Computed values

According to r2SCAN, Hf4Ni3Rh (space group Pmm2) has an interband ε2 (3 eV) of 13 and an interband ε2 (5 eV) of 10.

According to r2SCAN+U, MnFeCrO4 (manganese iron chromium oxide) (space group P4_122) has an electrons per atom (filled shells, O 2p) of 5.2 and a band centre from the valence band top (filled shells, O 2p) of -3.89 eV.

At the r2SCAN level, La2Ir4InGe3 (lanthanum iridium indium germanide) (space group P-4m2) shows a formation energy of -0.8 eV/atom.

According to r2SCAN, Cu4Au3 (space group I4/mmm) has a states at the Fermi level of 0.28 per eV per atom.